Computed values

Within DFT-PBEsol, a periodic stack of TiO$_2$ and GeO$_2$ (110) layers sharing one rutile lattice (2 and 1 cation planes in turn, stress-free, space group Cmmm, the ideal rutile cell's axes a ≤ b, single domain at 0 K and fixed strain) (remark: the same calculation in r2SCAN+rVV10 missed its lab check; undoped rutile TiO2 comes out much too soft) is found to have a Tr(ε$_{static}$)/3 of 211, an out-of-plane static relative permittivity of 43.0, a static dielectric constant along a of 67.3, a static dielectric constant along b of 67.3 and a static relative permittivity along the c axis of 499.
Within DFT (LDA), Ga/Ta co-substituted Pca2₁ HfO$_2$ (Ga on 12.5% of cation sites, Ta on 12.5% of cation sites) (no applied stress, one SQS realization with cell contents Hf$_{24}$Ga$_4$Ta$_4$O$_{64}$) is found to have a mean strain-clamped static permittivity, electronic plus ionic of 23.1, a long-axis (a) static dielectric constant, strain-clamped of 19.6, a low-frequency dielectric constant along [010], clamped cell of 25.8 and an ε$_{cc}$(0) at fixed strain, c being the polar axis of 24.0.
polar orthorhombic (Pca21) Hf0.5Zr0.5O2 with Sn on 6.25% of the cation sites and uncompensated vacancies on 1.56% of the O sites (stress-free, one quasi-random Hf15Zr15Sn2O63 cell) was studied in r2SCAN+rVV10 (remark: not checked against measurements), where its mean strain-clamped static permittivity, electronic plus ionic equals 23.3, its orientationally averaged ε$_∞$ equals 4.98, its long-axis (a) static dielectric constant, strain-clamped equals 20.3, its low-frequency dielectric constant along [010], clamped cell equals 24.6 and its ε$_{cc}$(0) at fixed strain, c being the polar axis equals 25.1.
Hf$_{0.5}$Zr$_{0.5}$O$_2$:Sr (3.12 cat%) in the monoclinic P21/c phase with compensating V_O on 1.56% of sites (lattice-matched to the polar phase's (001) plane under +1% biaxial strain, own minimum-energy orientation, cation disorder from a single Zr$_{16}$Hf$_{15}$SrO$_{63}$ SQS) was studied in DFT-r2SCAN (remark: not checked against measurements), where its mean strain-clamped static permittivity, electronic plus ionic equals 19.9, its strain-clamped static relative permittivity normal to the film, longest cell axis out of plane and unique twofold axis in plane equals 16.7, its orientationally averaged ε$_∞$ equals 4.68, its lowest principal static dielectric constant at constant strain equals 16.4, its intermediate principal component of the static permittivity tensor (clamped) equals 21.4 and its highest principal component of the static clamped-strain permittivity equals 21.9.
Within DFT (LDA), Al/Ta co-substituted Pca2₁ HfO$_2$ (Al on 12.5% of cation sites, Ta on 12.5% of cation sites) (no applied stress, one SQS realization with cell contents Hf$_{24}$Al$_4$Ta$_4$O$_{64}$) is found to have a mean strain-clamped static permittivity, electronic plus ionic of 22.7, a long-axis (a) static dielectric constant, strain-clamped of 19.1, a low-frequency dielectric constant along [010], clamped cell of 25.0 and an ε$_{cc}$(0) at fixed strain, c being the polar axis of 24.1.
Within DFT (LDA), a periodic stack of TiO$_2$ and GeO$_2$ (001) layers sharing one rutile lattice (alternating 7 and 1 cation planes, relaxed to zero stress, space group C2/m, ideal rutile axes with a ≤ b, single-domain response at constant strain and 0 K) (remark: the same calculation in r2SCAN+rVV10 missed its lab check; undoped rutile TiO2 comes out much too soft) is found to have a Tr(ε$_{static}$)/3 of 175, an out-of-plane static relative permittivity of 161, a static dielectric constant along a of 182, a static dielectric constant along b of 182 and a static relative permittivity along the c axis of 161.
Within DFT (LDA), polar orthorhombic (Pca21) ZrO2 with Sr on 3.12% of the cation sites and compensating vacancies on 1.56% of the O sites ((001) film at +1% biaxial strain, one quasi-random Zr31SrO63 cell) (remark: not checked against measurements) is found to have a mean strain-clamped static permittivity, electronic plus ionic of 25.7, an ε$_⊥$ (static, normal to the film plane, fixed strain) of 27.3, an orientationally averaged ε$_∞$ of 5.43, a long-axis (a) static dielectric constant, strain-clamped of 22.2, a low-frequency dielectric constant along [010], clamped cell of 27.7 and an ε$_{cc}$(0) at fixed strain, c being the polar axis of 27.3.
Within DFT-r2SCAN, HfO$_2$:Fe (18.8 cat%) in the monoclinic P21/c phase with compensating V_O on 4.69% of sites (no applied stress, one SQS realization with cell contents Hf$_{26}$Fe$_6$O$_{61}$) (remark: an electronic state is unsure) is found to have a mean strain-clamped static permittivity, electronic plus ionic of 18.2, a lowest principal static dielectric constant at constant strain of 15.9, an intermediate principal component of the static permittivity tensor (clamped) of 19.3 and a highest principal component of the static clamped-strain permittivity of 19.6.
Within DFT (LDA), Ge/Ti co-substituted Pca2₁ Hf$_{0.5}$Zr$_{0.5}$O$_2$ (Ge on 6.25% of cation sites, Ti on 6.25% of cation sites) (no applied stress, one SQS realization with cell contents Hf$_{14}$Zr$_{14}$Ge$_2$Ti$_2$O$_{64}$) is found to have a mean strain-clamped static permittivity, electronic plus ionic of 26.4, a long-axis (a) static dielectric constant, strain-clamped of 20.9, a low-frequency dielectric constant along [010], clamped cell of 29.2 and an ε$_{cc}$(0) at fixed strain, c being the polar axis of 29.2.
Ca-doped anatase TiO$_2$ with 1 Ca substituting for Ti and 1 oxygen vacancy per 12 formula units (clamped single-domain crystal at 0 K, lowest-energy atomic arrangement found, optimized at zero stress, space group Cm, referred to ideal anatase axes a ≤ b) was studied in DFT-PBEsol (remark: the same calculation in r2SCAN+rVV10 missed its lab check), where its Tr(ε$_{static}$)/3 equals 42.7, its static dielectric constant along a equals 41.9, its static dielectric constant along b equals 61.8 and its static relative permittivity along the c axis equals 24.4.
perovskite CaTiO$_3$ with 1 N and 1 F both substituting for O per 8 formula units (minimum-energy configuration among those sampled, fully optimized, P1 symmetry, a ≤ b ≤ c in pseudocubic notation, monodomain, clamped-cell response at 0 K) was studied in DFT-PBEsol (remark: the same calculation in r2SCAN+rVV10 missed its lab check; functionals disagree on how polar it is; the cell is polar, so this may be a frozen ferroelectric's response; r2SCAN+rVV10 overestimates undoped CaTiO3's permittivity), where its Tr(ε$_{static}$)/3 equals 134, its static dielectric constant along a equals 122, its static dielectric constant along b equals 176 and its static relative permittivity along the c axis equals 104.
Hf$_{0.25}$Zr$_{0.75}$O$_2$:Sc (6.25 cat%) in the monoclinic P21/c phase with compensating V_O on 1.56% of sites (no applied stress, one SQS realization with cell contents Zr$_{23}$Hf$_7$Sc$_2$O$_{63}$) was studied in DFT (LDA), where its mean strain-clamped static permittivity, electronic plus ionic equals 18.7, its lowest principal static dielectric constant at constant strain equals 15.6, its intermediate principal component of the static permittivity tensor (clamped) equals 19.4 and its highest principal component of the static clamped-strain permittivity equals 21.1.
Within DFT-r2SCAN, N-doped m-ZrO$_2$ (P21/c), 3.12% of anion sites substituted, with 1.56% compensating O vacancies (epitaxially constrained to the polar phase's 0% biaxially strained (001) plane, in its own most stable orientation, Zr$_{32}$O$_{61}$N$_2$ cell) (remark: not checked against measurements) is found to have a mean strain-clamped static permittivity, electronic plus ionic of 20.2, a strain-clamped static relative permittivity normal to the film, longest cell axis out of plane and unique twofold axis in plane of 17.3, an orientationally averaged ε$_∞$ of 4.96, a lowest principal static dielectric constant at constant strain of 16.9, an intermediate principal component of the static permittivity tensor (clamped) of 21.6 and a highest principal component of the static clamped-strain permittivity of 22.0.
Within r2SCAN+rVV10, Hf$_{0.5}$Zr$_{0.5}$O$_2$:Y (Pca2₁, 6.25% cation-site substitution, 1.56% of O sites vacant for charge balance) ((111) film, in-plane biaxial strain -1%, a single quasi-random Hf$_{15}$Zr$_{15}$Y$_2$O$_{63}$ configuration) (remark: not checked against measurements) is found to have a mean strain-clamped static permittivity, electronic plus ionic of 22.2, an ε$_⊥$ (static, normal to the film plane, fixed strain) of 22.5, an orientationally averaged ε$_∞$ of 4.82, a long-axis (a) static dielectric constant, strain-clamped of 19.3, a low-frequency dielectric constant along [010], clamped cell of 23.3 and an ε$_{cc}$(0) at fixed strain, c being the polar axis of 24.1.
Within DFT (LDA), SrTiO$_3$ perovskite ((001) film at +1% biaxial strain, space group Ima2, pseudocubic axes a ≤ b, single domain at 0 K and fixed strain) (remark: the same calculation in r2SCAN+rVV10 missed its lab check; the cell is polar, so this may be a frozen ferroelectric's response; its symmetry isn't settled; omits the quantum motion that keeps real SrTiO3 non-polar) is found to have a Tr(ε$_{static}$)/3 of 260, an out-of-plane static dielectric constant of 172, a static dielectric constant along a of 301, a static dielectric constant along b of 308 and a static relative permittivity along the c axis of 172.
Within DFT-PBEsol, t-phase Hf$_{0.5}$Zr$_{0.5}$O$_2$ (space group P42/nmc) with 6.25 cation% Ce (lattice-matched to the polar phase's (111) plane under +1% biaxial strain, own minimum-energy orientation, cation disorder from a single Hf$_{15}$Zr$_{15}$Ce$_2$O$_{64}$ SQS) (remark: the same calculation in r2SCAN+rVV10 missed its lab check; functionals disagree widely) is found to have a mean strain-clamped static permittivity, electronic plus ionic of 82.1, a clamped out-of-plane static dielectric constant, with the fourfold axis tilted about 55° from the normal of 44.9, a lowest principal static dielectric constant at constant strain of 20.1, an intermediate principal component of the static permittivity tensor (clamped) of 62.9 and a highest principal component of the static clamped-strain permittivity of 163.4.
ZrO$_2$ with the monoclinic P21/c structure and 6.25% cationic substitution by Sn (no applied stress, one SQS realization with cell contents Zr$_{30}$Sn$_2$O$_{64}$) was studied in DFT-PBEsol, where its mean strain-clamped static permittivity, electronic plus ionic equals 20.4, its lowest principal static dielectric constant at constant strain equals 16.7, its intermediate principal component of the static permittivity tensor (clamped) equals 21.2 and its highest principal component of the static clamped-strain permittivity equals 23.2.
Within DFT-PBEsol, O-deficient orthorhombic Pca2_1 Hf$_{0.75}$Zr$_{0.25}$O$_2$ with uncompensated vacancies on 4.69% of the O sites (no applied stress, one SQS realization with cell contents Hf$_{24}$Zr$_8$O$_{61}$) (remark: not checked against measurements) is found to have a mean strain-clamped static permittivity, electronic plus ionic of 24.1, an orientationally averaged ε$_∞$ of 6.08, a long-axis (a) static dielectric constant, strain-clamped of 21.0, a low-frequency dielectric constant along [010], clamped cell of 26.2 and an ε$_{cc}$(0) at fixed strain, c being the polar axis of 25.1.
Within r2SCAN+rVV10 with PBEsol's Born charges and ε∞, oxygen-deficient B-doped rutile TiO$_2$ (2 Ti-site B and 1 O vacancy in 8 f.u.) (most stable configuration found, fully relaxed cell, P1 symmetry, parent rutile axes a ≤ b, monodomain response at 0 K and fixed strain) (remark: this method missed its lab check; the rutile cell is probably only metastable; the cell is polar, so this may be a frozen ferroelectric's response; undoped rutile TiO2 comes out much too soft) is found to have a Tr(ε$_{static}$)/3 of 33.2, a static dielectric constant along a of 29.4, a static dielectric constant along b of 29.2 and a static relative permittivity along the c axis of 41.0.
Hf$_{0.5}$Zr$_{0.5}$O$_2$:La (Pca2₁, 6.25% cation-site substitution, 1.56% of O sites vacant for charge balance) ((001) film, in-plane biaxial strain +2%, a single quasi-random Hf$_{15}$Zr$_{15}$La$_2$O$_{63}$ configuration) was studied in DFT-PBEsol (remark: not checked against measurements), where its mean strain-clamped static permittivity, electronic plus ionic equals 27.9, its ε$_⊥$ (static, normal to the film plane, fixed strain) equals 28.6, its orientationally averaged ε$_∞$ equals 5.27, its long-axis (a) static dielectric constant, strain-clamped equals 23.7, its low-frequency dielectric constant along [010], clamped cell equals 31.3 and its ε$_{cc}$(0) at fixed strain, c being the polar axis equals 28.6.
Within DFT-r2SCAN, Hf$_{0.5}$Zr$_{0.5}$O$_2$ with the monoclinic P21/c structure and 3.12% cationic substitution by Te (no applied stress, one SQS realization with cell contents Zr$_{16}$Hf$_{15}$TeO$_{64}$) is found to have a mean strain-clamped static permittivity, electronic plus ionic of 19.4, a lowest principal static dielectric constant at constant strain of 16.3, an intermediate principal component of the static permittivity tensor (clamped) of 20.4 and a highest principal component of the static clamped-strain permittivity of 21.7.
gadolinium–germanium co-doped tetragonal HfO$_2$ (P42/nmc), on 12.5% and 6.25% of cation sites respectively, with 3.12% of O sites vacant as compensation (no applied stress, one SQS realization with cell contents Hf$_{26}$Gd$_4$Ge$_2$O$_{62}$) was studied in DFT-HSE06 (remark: the same calculation in r2SCAN+rVV10 missed its lab check; the tetragonal cell is distorted, and is tetragonal only on average), where its mean strain-clamped static permittivity, electronic plus ionic equals 31.9, its lowest principal static dielectric constant at constant strain equals 24.8, its intermediate principal component of the static permittivity tensor (clamped) equals 31.8 and its highest principal component of the static clamped-strain permittivity equals 39.1.
monoclinic (P21/c) Hf0.5Zr0.5O2 with Se on 3.12% of the anion sites (stress-free, one quasi-random Hf16Zr16O62Se2 cell) was studied in DFT (LDA), where its mean strain-clamped static permittivity, electronic plus ionic equals 20.1, its lowest principal static dielectric constant at constant strain equals 16.2, its intermediate principal component of the static permittivity tensor (clamped) equals 21.5 and its highest principal component of the static clamped-strain permittivity equals 22.7.
Within r2SCAN+rVV10 with PBEsol's Born charges and ε∞, CaHfO$_3$ perovskite (pseudomorphic (001) layer, in-plane strain ε$_{xx}$ = ε$_{yy}$ = +3%, P21/m, pseudocubic axes b ≥ a, one domain, constant-strain conditions at 0 K) (remark: not checked against measurements) is found to have a Tr(ε$_{static}$)/3 of 50.2, an out-of-plane static dielectric constant of 21.5, a static dielectric constant along a of 41.4, a static dielectric constant along b of 87.9 and a static relative permittivity along the c axis of 21.5.